Simulation summary

DFT-PBEsol gives the (100) surface of Ba3LaO4 (I4/mmm) (13.4 Å film) a work function φ of 2.17 eV.

vdW-DF-C09 predicts that Se substituting for S (3-fold site) in Mo3S4 (R-3) (1 in 16) (remark: doubtful: it includes the strain energy of another functional's geometry) has an energy of substitution of 0.67 eV.